First-principles data

formula  space group  theory  C24 [GPa]  C25 [GPa]  C26 [GPa]  C34 [GPa]  C35 [GPa]  C36 [GPa]
(O2)BiF6  P-1  r2SCAN+rVV10  -1.0  -1.8  -0.7  -5.4  -4.1  -0.2